Computed values

PBEsol ΔSCF on r²SCAN+rVV10 geometries run on amorphous HfO2 surface with OH at an areal density of 6.7 nm⁻², Hf atom (in C4H12HfN2; bonded to 2 N, and to 4 O of the surface) of the adsorbed product of the step O-H* + O-Hf(NMe2)3* → (O)2Hf(NMe2)2* + HNMe2 (earlier: Hf(NMe2)4 binds at O-H and loses NMe2 as HNMe2), areal coverage of 0.84 per square nanometer (remark: not checked against measurements; one small patch, and a learned potential made the glass; the product may have lower forms; less sure for a transition metal in a compound) finished: shift of the Hf 4f7/2 core-electron binding energy (CEBE) from that of Hf bonded to 4 N in an isolated Hf(NMe2)4 molecule = 0.00 eV